DFT results

Within PET-OMat-S (machine-learned potential), a (001) slab of Y₂Ge₃ (Immm, No. 71) (thickness t = 4.2 Å) is found to have a surface energy σ of 1.44 J/m2. Within HSE06, the (001) surface of Au6CuAl2 (Fmmm) (12.4 Å film) (remark: doubtful: it includes the strain energy of another functional's geometry) is found to have a surface energy σ of 1.04 J/m2. A (110) slab of CaPtP (Pmc2₁, No. 26) (thickness t = 3.8 Å) was studied in rev-vdW-DF2 (remark: doubtful: it includes the strain energy of another functional's geometry), where its surface energy σ equals 1.19 J/m2. Within PBEsol, a (001) slab of ZrNbO₄ (C2/m, No. 12) (thickness t = 6.4 Å) (remark: doubtful: a missing or small moment may come from starting with too little spin, or none) is found to have a surface energy σ of 0.92 J/m2. Within SevenNet-0 (machine-learned potential), the (100) surface of SrPt2CuGa (I-4m2) (6.3 Å film) is found to have a surface energy σ of 0.94 J/m2. Within LDA, a (11-20) slab of NbV₂C₂ (R-3m, No. 166) (thickness t = 10.5 Å) (remark: doubtful: it includes the strain energy of another functional's geometry) is found to have a surface energy σ of 3.69 J/m2. Within PET-OMat-S (machine-learned potential), the (11-20) surface of CuGeAsSe (R3m) (7.9 Å film) is found to have a surface energy σ of 0.46 J/m2. Within LDA, the (100) surface of ScCoC2 (P4/nmm) (8.3 Å film) (remark: doubtful: it includes the strain energy of another functional's geometry) is found to have a surface energy σ of 2.83 J/m2. Within HSE06, the (101) surface of TaW4Mo5 (P4/mmm) (9.3 Å film) (remark: doubtful: it includes the strain energy of another functional's geometry) is found to have a surface energy σ of 3.99 J/m2. Within SevenNet-l3i5 (machine-learned potential), a (100) slab of Nb₄CrN₅ (I4/m, No. 87) (thickness t = 10.3 Å) is found to have a surface energy σ of 1.04 J/m2. A (110) slab of Cd₂OTe (I-42d, No. 122) (thickness t = 4.1 Å) was studied in TM (remark: doubtful: it includes the strain energy of another functional's geometry), where its surface energy σ equals 0.38 J/m2. A (100) slab of SrTaIr (P4/nmm, No. 129) (thickness t = 4.5 Å) was studied in vdW-DF2 (remark: doubtful: it includes the strain energy of another functional's geometry), where its surface energy σ equals 1.24 J/m2. A (100) slab of MnBiS₂Br (C2/m, No. 12) (thickness t = 6.2 Å) was studied in HSE06 (remark: not the ground state), where its surface energy σ equals 0.37 J/m2. Within HISS, the (110) surface of YAg2Al (Fm-3m) (4.8 Å film) (remark: doubtful: it includes the strain energy of another functional's geometry) is found to have a surface energy σ of 1.07 J/m2. A (0001) slab of SrAg₂S₂ (P-3m1, No. 164) (thickness t = 6.9 Å) was studied in HSE06, where its surface energy σ equals 0.29 J/m2. The (001) surface of BiTeS (C2/m) (5.6 Å film) was studied in r²SCAN (remark: doubtful: it includes the strain energy of another functional's geometry), where its surface energy σ equals 0.16 J/m2. A (110) slab of NbV₂Mo (P4/mmm, No. 123) (thickness t = 8.7 Å) was studied in r²SCAN, where its surface energy σ equals 2.51 J/m2. Within SevenNet-0+D3(BJ) (machine-learned potential), a (010) slab of LiMgInO₃ (Imm2, No. 44) (thickness t = 6.4 Å) is found to have a surface energy σ of 1.16 J/m2. The (11-20) surface of Mg2Cd3STe4 (R3m) (8.9 Å film) was studied in PBEsol, where its surface energy σ equals 0.27 J/m2. Within PBEsol, the (100) surface of HgZn4STe4 (Imm2) (4.3 Å film) is found to have a surface energy σ of 0.25 J/m2. A (100) slab of TaRh₂Al (I4/mmm, No. 139) (thickness t = 10.1 Å) was studied in PBEsol, where its surface energy σ equals 2.55 J/m2. A (100) slab of Pt₅Al (C2/m, No. 12) (thickness t = 22.9 Å) was studied in rev-vdW-DF2 (remark: doubtful: it includes the strain energy of another functional's geometry), where its surface energy σ equals 2.00 J/m2. A (100) slab of IrGa₂O₆ (Pnnm, No. 58) (thickness t = 9.0 Å) was studied in r²SCAN+D3(BJ), where its surface energy σ equals 1.04 J/m2. A (001) slab of ZrMoSi (Pnma, No. 62) (thickness t = 4.1 Å) was studied in r²SCAN, where its surface energy σ equals 2.56 J/m2.